Compound  Symmetry  Theory  Anisotropic Migdal–Eliashberg critical temperature T_c calculated with r²SCAN [K]
rock salt LaO  -  anisotropic Eliashberg theory in r²SCAN  12.5
HfZr2Ge2  P4/mbm  anisotropic Eliashberg theory in r²SCAN  0.7
orthorhombic YNiIn2  Cmcm  anisotropic Eliashberg theory in r²SCAN  0.0
rhombohedral Ta4C3  R3m  anisotropic Eliashberg theory in r²SCAN  0.0